Computed values

PBEsol on r2SCAN geometries run on TaN (P-62m), V migration by the interstitial mechanism (remark: not checked against measurements; may not be converged with the cell's size) finished: dissolution energy of V at the rate-limiting saddle point (reference: bulk vanadium) = 8.88 eV